Crystal  Symmetry  Case  Theory  Remark  m<sub>e</sub>* [m0]
FeNb2S6  Cm  -1.6% uniaxial strain along [010]  r²SCAN+rVV10  doubtful  0.96